DFT results

crystal & case & functional & remark & enthalpy at 298 K with respect to the infinitely separated reactants [kJ mol⁻¹] \\
\hline
reactant complex of the gas-phase oxidative addition Rh(C2H4)(acac) + CH4 → RhH(C2H4)(acac)(CH3) & singlet; acac: acetylacetonate & ωB97M-V//ωB97X-D3(BJ) & not checked against measurements & -50.4 \\
the reactant complex of the gas-phase protolysis BBr3 + CH3CH(CH3)OH → BBr2OCH(CH3)2 + HBr & singlet & ωB97M-V//ωB97X-D3(BJ) & not checked against measurements & -71.4 \\
intermediate of the gas-phase protolysis HfI4 + (CH3)2NNH2 → Hf(CH3N(CH3)NH)I3 + HI & singlet PES, new Hf–N bond alongside the initial H–N bond, without any other reacting bonds & PW6B95-D3(BJ)//ωB97X-D3(BJ) & not checked against measurements & -1.3 \\
product-side complex in the gas-phase protolytic ligand exchange Pt(NH2)2F4 + NH3 → Pt(NH2)3F3 + HF & total electron spin 0 & PBE0-D3(BJ)//ωB97X-D3(BJ) & not checked against measurements; spin-contaminated; a species has a lower, rearranged form & -92.8 \\
pre-reactive complex for gas-phase ligand exchange between Al(C2H5)2(CH3) and Zn(C2H5)2 to form Al(C2H5)3 and Zn(C2H5)(CH3) & total electron spin 0 & PBE0-D3(BJ)//ωB97X-D3(BJ) & not checked against measurements & -47.8 \\
reactant complex of the gas-phase addition Mo((CH3)3CN)2Cl2 + H2O → Mo((CH3)3CNH)((CH3)3CN)(OH)Cl2 & total electron spin 0 & PBE0-D3(BJ)//ωB97X-D3(BJ) & not checked against measurements & -36.5 \\
post-reaction complex of the abstraction CrO2Cl2 + SiCl3 → CrO2Cl + SiCl4 in the gas phase & doublet state & r2SCAN-D4//ωB97X-D3(BJ) & not checked against measurements & -164.5 \\
reactant complex of the gas-phase abstraction Al(CH3CH(CH3)O)(CH3)2 + F → Al(CH3CH(CH2)O)(CH3)2 + HF & doublet state & r2SCAN-D4//ωB97X-D3(BJ) & not checked against measurements & -369.3 \\
reactant complex of the gas-phase abstraction Ni(dmap)2 + OH → Ni(CH3N(CH2)CH2CH(CH3)O)(dmap) + H2O & doublet; dmap: 1-dimethylamino-2-propoxide & PW6B95-D3(BJ)//ωB97X-D3(BJ) & not checked against measurements & -140.1 \\
reactant complex of the gas-phase protolysis Cu(dmap)2 + CH3OH → Cu(CH3O)(dmap) + Hdmap & doublet; Hdmap: 1-dimethylamino-2-propanol, dmap: 1-dimethylamino-2-propoxide & PW6B95-D3(BJ)//ωB97X-D3(BJ) & not checked against measurements & -45.0 \\
product complex of the gas-phase abstraction Ru(C6H6)(chd) + O → Ru(cyclo[CH2CHCHCHCHCH])(C6H6) + OH & triplet; chd: 1,3-cyclohexadiene & PW6B95-D3(BJ)//ωB97X-D3(BJ) & not checked against measurements & -256.2 \\
intermediate in the insertion reaction TiBr4 + GeH2 → Ti(GeH2Br)Br3 in the gas phase & on the singlet surface but off the reaction path, with the old bonds as well as the new & PBE0-D3(BJ)//ωB97X-D3(BJ) & not checked against measurements & -117.8 \\